Calculated properties

AlInSb2 (P-4m2) / DFT-LDA / energy of mixing from AlSb and InSb in the F-43m structure: 6.955 meV/atom